Computed values

Q: What does rev-vdW-DF2 give for Nb_2 supported on non-terminated Si(100) with a p(2×2) buckled-dimer structure (lowest-energy structure found, unreacted with the surface) (remark: the same calculation in r2SCAN+rVV10 missed its lab check; may include a change of the surface itself; rests on an intact structure that is metastable against reacting with the surface; the program warned about an electronic state)?
A: The per-atom atomisation energy of the adsorbed cluster into gas-phase atoms, leaving the clean slab is 6.08 eV.